DFT results

cyclo[CH(SiCl₂)CHCHCHCH]* ⟶ (Cp)* + SiCl₂* on CoSi₂(110) with mixed Co/Si termination; rev-vdW-DF2 (remark: the saddle has no imaginary mode on a rigid slab); Si-C separation at the saddle point for the dissociating bond: 2.51 Å; transition-state net Bader charge of the adsorbate: -2.30 e; ZPE(TS) − ZPE(reactant state): -0.03 eV
Si(CH₃)₂* dissociation into SiCH₃* and CH₃* on the Al-terminated θ-CuAl₂(001) surface; rev-vdW-DF2; Si-C separation at the saddle point for the dissociating bond: 2.50 Å; imaginary frequency of the transition state (magnitude, rigid slab): 218 1/cm; transition-state net Bader charge of the adsorbate: -1.53 e; ZPE(TS) − ZPE(reactant state): -0.05 eV
elementary step cyclo-CH(SiI₂)CHCHCHCH* → (Cp)* + SiI₂* on the Si termination of PtSi(011) (cell axes b < a < c); rev-vdW-DF2; Si-C separation at the saddle point for the dissociating bond: 2.17 Å; imaginary frequency of the transition state (magnitude, rigid slab): 64 1/cm; transition-state net Bader charge of the adsorbate: -0.86 e; ZPE(TS) − ZPE(reactant state): -0.09 eV
reaction cyclo[CH(Si)CHCHCHCH]* → (Cp)* + Si* on Sc/Si-terminated ScSi(010) (axes c < a < b); rev-vdW-DF2 (remark: the saddle has no imaginary mode on a rigid slab); Si-C separation at the saddle point for the dissociating bond: 2.04 Å; transition-state net Bader charge of the adsorbate: -1.24 e; ZPE(TS) − ZPE(reactant state): -0.04 eV
transfer of SiCl from adsorbed cyclo[CH(SiCl)CHCHCHCH] to the Si-terminated (112) face of tetragonal MoSi₂ to leave adsorbed Cp; rev-vdW-DF2; Si-C separation at the saddle point for the dissociating bond: 2.31 Å; imaginary frequency of the transition state (magnitude, rigid slab): 222 1/cm; transition-state net Bader charge of the adsorbate: -1.57 e; ZPE(TS) − ZPE(reactant state): -0.07 eV